Formula  System  Theory  Remark  Harmonic wavenumber [cm-1]  Harmonic wavenumber with D in place of H [cm-1]
hydroxylated α-cristobalite SiO2(101) (single silanols, 4.9 OH/nm²)  band of the Si-O stretch of OH bonded to Hf and Si (one mode per cell) at the reacting site before the step O-HfCl3* + tBuOH → O-HfCl2(OtBu)* + HCl (earlier: HfCl4 binds at O-H and loses Cl as HCl), 1.6 nm² cell  r²SCAN+rVV10  such values missed their lab check in r2SCAN+rVV10; less sure, as it couples to atoms that were held  830  808